Fe3CoPt3Ni5 in Pmm2, biaxially strained by -0.75% in the (001) plane
functional: SevenNet-l3i5 (machine-learned potential)
volume: 12 Å³/atom